compound & space group & method & remark & enthalpy of formation [eV per atom] \\
\hline
YAg3P & P4mm & mBEEF & - & -0.43 \\
WTiRuNi & Pmmm & r2SCAN meta-GGA & - & -0.15 \\
KAu2P2 & I4/mmm & r²SCAN+SOC & - & -0.19 \\
V$_2$Nb$_3$N$_5$ & P-6m2 & DFT-LDA & doubtful: it includes the strain energy of another functional's geometry & -1.52 \\
Ag$_2$SrSnCl$_6$ & R3 & MACE-MPA-0 (machine-learned potential) & - & -1.33 \\
MgSnBr$_6$ & R-3 & r2SCAN meta-GGA & - & -1.16 \\
Ta2V2W3 & R-3m & DFT-LDA & doubtful: it includes the strain energy of another functional's geometry & -0.04 \\
Sr$_4$SeS$_3$ & Pm-3m & PET-OMat-S (machine-learned potential) & - & -2.12 \\
Ti4Zn3Hg & I4/mmm & r2SCAN meta-GGA & - & -0.22 \\
Ir$_5$Ni & P4/mmm & RPA@r²SCAN & doubtful: it includes the strain energy of another functional's geometry & 0.00 \\
PdAu$_7$ & Fm-3m & HSE06 hybrid DFT & - & -0.06 \\
In$_5$GaP$_6$ & P3m1 & DFT-LDA & doubtful: it includes the strain energy of another functional's geometry & -0.22 \\
ZnY$_3$N & Pmmm & DFT (PBEsol) & - & -0.78 \\
ScPt$_2$Ga & I4/mmm & r²SCAN+SOC & - & -1.03 \\
Hf$_2$PdGa & Fm-3m & DFT-LDA & - & -0.47 \\
HfZrN & P3m1 & DFT (PBEsol) & - & -1.33 \\